Q: What does r2SCANh give for monoclinic AuO32Ti15 [C2/m] (remark: the magnetic order is undecided)?
A: The largest atomic moment is 0.37 μB and the magnetisation is 0.02 T.

Q: What does r²SCAN give for KGdZn6V16O48 [P1] (remark: the magnetic order is undecided)?
A: The largest atomic moment is 6.84 μB, the magnetisation is 0.09 T and the lead of parallel spins over the best other order is 0.0 meV per magnetic atom.

Q: What does r²SCAN give for cubic GaNi6O8 [Fm-3m]?
A: The largest atomic moment is 1.54 μB, the magnetisation is 0.00 T, the size of the spin polarisation at Fermi level is 0.00 % and the lead of parallel spins over the best other order is -78 meV per magnetic atom.

Task: estimate the r²SCAN result for Mn6In2B [P-3m1].
Answer: largest atomic moment 3.20 μB, magnetisation 0.00 T, size of the spin polarisation at Fermi level 0.00 % and lead of parallel spins over the best other order -56 meV per magnetic atom